{"formula": "Au2As", "sg": "Fm-3m", "xc": "DFT-r2SCAN", "formation energy [eV/atom]": 0.20}